Calculated properties

Calculations on IrRhZn4Si2 (P-6m2) with PET-MAD-S 1.6 (machine-learned potential) (remark: without LO-TO splitting) yield an ω_max(Γ) of 391 1/cm.
With GAM, we obtain for Fe substituting for Co in U2Co2Al (P4/mbm) (1 in 12) (remark: doubtful: it includes the strain energy of another functional's geometry) a substitution energy E_sub of 0.45 eV.
With r²SCAN, we obtain for the (110) facet of wolframite-type ScTaO4 (film 7.3 angstroms in thickness) a γ_surf of 1.52 J/m2.
With WC, we obtain for Ge1 In1 La6 Pb1 (P-6) (remark: doubtful: it includes the strain energy of another functional's geometry) an E_form of -0.49 eV/atom.
With SOGGA, we obtain for a neutral N interstitial in ZrPS (C2/m) (30-atom cell, from the pure elements) (remark: doubtful: it includes the strain energy of another functional's geometry) an energy of formation of 0.06 eV.
Calculations on Ir3 Rh1 Y2 (R-3m) with HSE yield a near-Fermi-level density of states (DOS, window half-width ≈ 0.4 eV) of 0.510 states/eV per atom.
With LAK, we obtain for a neutral C interstitial in HfZr3Al2C2 (P3m1) (32-atom cell, from the pure elements) (remark: doubtful: it includes the strain energy of another functional's geometry) an energy of formation of 1.25 eV.
Calculations on the (11-20) facet of ordered In0.25Al0.75As0.5Sb0.5 (R3m) (film 6.4 angstroms in thickness) with GGA-PBEsol (remark: doubtful: the gap is so narrow that the bands may be crossed or inverted) yield a computed E_g^dir of 0.213 eV.
Calculations on a free-standing 2D crystal of Hf1 S6 V1 Zr1 (P312) (1 layer thick) with rVV10 yield an average nearest-neighbor distance of 2.466 angstrom, a separation of the outermost nuclei along the surface normal of 2.893 angstrom and a lattice parameter a of 6.191 angstrom.
Calculations on Mo replacing W in Se4 Ta1 W1 (P-6m2) (on 1 of 4 sublattice sites) with r²SCAN+rVV10 yield a lattice parameter a of 3.383 angstrom, a cell length c of 13.06 angstrom, a doped-site bond distance d_avg, averaged over the 6 nearest neighbours of 2.552 angstrom and a per-atom volume change ΔV/V_0 of 0.097 %.
With PET-OMat-S (machine-learned potential), we obtain for the (101) facet of Ge2 Ti2 V1 (P4/mbm) (film 9.3 angstroms in thickness) a γ_surf of 1.98 J/m2.
With rVV10, we obtain for a sheet of Ti2Sn2SSe7 (Cm) (1 layer) a cleaving energy of 0.38 J/m2.
With r²SCAN+rVV10, we obtain for P replacing S (site 1 of 2) in Cd7 S4 Se3 (R3) (on 1 of 8 sublattice sites) (remark: doubtful) a M_tot per cell of 1 μ_B and a highest spin magnetic moment among all atomic sites of 0.152 μ_B.
Calculations on the (110) surface of Hf2InB2 (Cmmm) (9.1 Å film) with PET-MAD-S 1.6 (machine-learned potential) yield a γ_surf of 2.27 J/m2.
Calculations on a neutral Al vacancy (site 1 of 2) in Ga3Al4N7 (C2/m) (42-atom cell) with r²SCAN yield a mean radial displacement of the defect's first coordination shell (positive outward) of 0.149 angstrom and a maximum host-atom displacement Δr_max of 0.171 angstrom.
Calculations on a (100) film of SrAuP (about 8 Å thick (on the ordered crystal's own axes), with Hg for the outermost Au) with GGA-PBEsol yield a near-Fermi-level density of states (DOS, window half-width ≈ 0.2 eV) of 0.481 states/eV per atom.
With r²SCAN, we obtain for Al3 As2 B1 Ga2 Sb4 (Cm) a ρ of 4.780 g/cm3, an average nearest-neighbor distance of 2.439 angstrom, a lattice parameter a of 21.42 angstrom, a lattice parameter b of 4.136 angstrom, a cell length c of 7.206 angstrom and an angle between the a and c axes of the conventional cell of 109.1 °.
Calculations on a neutral Al monovacancy (site 3 of 3) in Al5 Ir1 Rh4 (P4/mmm) (periodic cell with 40 atoms) with r²SCAN+SOC yield a near-Fermi-level density of states (DOS, window half-width ≈ 0.4 eV) of 0.186 states/eV per atom.
Calculations on the (001) facet of Au1 Hf1 (P4/nmm) (film 6.3 angstroms in thickness) with r²SCAN yield a WF of 4.27 eV.
With GGA-PBEsol, we obtain for the (100) surface of Ca2MgAsSb (Cmc21) (4.4 Å film) an E_vac − E_CBM of 3.04 eV.
Calculations on Sb replacing As in As1 Cu3 S4 (P-43m) (on 1 of 4 sublattice sites) with PET-MAD-S 1.6 (machine-learned potential) yield a substitution energy E_sub of -0.26 eV.
With HISS, we obtain for the (11-20) facet of Co1 Cu2 Ni1 (R-3m) (film 7.4 angstroms in thickness) (remark: doubtful: the cells may be in different spin or electronic states, so their differences needn't come from the stated change) a near-Fermi-level density of states (DOS, window half-width ≈ 0.2 eV) of 0.267 states/eV per atom, a near-E_F spin polarization of -1.41 % and a highest spin magnetic moment among all atomic sites of 2.017 μ_B.
With DFT-LDA, we obtain for the (001) facet of Bi2 Mg1 (C2/m) (film 8.6 angstroms in thickness) a WF of 4.58 eV.
With PET-MAD-S 1.6+D3(BJ) (machine-learned potential), we obtain for a sheet of InGa3Se4 (P2/m) (1 layer) an E_form of -0.61 eV/atom.
Calculations on Ag1 In1 Mg2 S4 (Fmm2) with evGW0@r²SCAN yield a computed band gap E_g of 3.17 eV.
With optB88-vdW, we obtain for Rh substituting for Si in CsCl-type RuSi (Pm-3m) (1 in 16) (remark: doubtful: it includes the strain energy of another functional's geometry) a substitution energy E_sub of 1.85 eV.
With vdW-DF3-opt1, we obtain for Zn substituting for Ga (site 1 of 3) in InGa3Te4 (P63mc) (1 in 18) a computed HOMO-LUMO energy gap ΔE_HL of 0.000 eV.
Calculations on a neutral Se vacancy in Na2Fe2OSe2 (I4/mmm) (35-atom cell) with GGA-PBEsol yield a mean radial displacement of the defect's first coordination shell (positive outward) of 0.086 angstrom and a maximum host-atom displacement Δr_max of 0.150 angstrom.
Calculations on the (11-20) surface of TaVCrC2 (R3m) (5.9 Å film) with PBEsol+DMFT yield a largest lasting magnetic moment of any d shell in the paramagnetic regime of 1.295 μ_B, a largest equal-time local magnetic moment of any d shell of 2.294 μ_B and a QP mass enhancement of 1.775.
With rev-vdW-DF2, we obtain for I replacing Se in Ag1 Rh2 Se4 (I41/amd) (on 1 of 16 sublattice sites) (remark: doubtful: it includes the strain energy of another functional's geometry) a substitution energy E_sub of 0.00 eV.
With GGA-PBEsol, we obtain for BaPd2P (I41/amd) a near-Fermi-level density of states (DOS, window half-width ≈ 0.4 eV) of 0.403 states/eV per atom.
Calculations on Ge substituting for As (9-fold site) in CaRh6As4 (P-6m2) (1 in 12) with rev-vdW-DF2 (remark: doubtful: it includes the strain energy of another functional's geometry) yield a substitution energy E_sub of -0.38 eV.